Calculated properties

zircon-type HfSiO$_4$, nitrogen–nitrogen defect pair ($\mathrm{N_{O}}$–$\mathrm{N_{O}}$), charge -1, spin 1/2, about C1 symmetry, nucleus: Hf with 7 O at 2.10 to 2.34 Å and 1 N at 2.19 Å, 4.74 Å from the atom with the most spin; DD-PBE0 on HSE06 geometries (remark: this charge is never the stable one; the isotropic part lacks core polarization); isotropic hyperfine coupling constant of ¹⁷⁷Hf 16.8 MHz; ¹⁷⁷Hf dipolar HFC A$_{dip}$ (A∥ = A$_{iso}$ + 2A_dip) 1.84 MHz
solid Cr(C12H18)(CO)3 (C12H18 has SMILES Cc1c(C)c(C)c(C)c(C)c1C), molecular crystal, space group Pbca, 8 formula units per primitive cell; rev-vdW-DF2 (remark: this method missed its lab check on differences between like compounds; this functional's sublimation energies depend on the pseudopotentials); static sublimation energy without vibrational contributions 125.3 kJ mol⁻¹; enthalpy of sublimation at 298 K 120.5 kJ mol⁻¹; cohesive energy of the crystal relative to unrelaxed molecules 128.4 kJ mol⁻¹; negative of the monomer deformation energy in the crystal (−E$_{def}$) -3.1 kJ mol⁻¹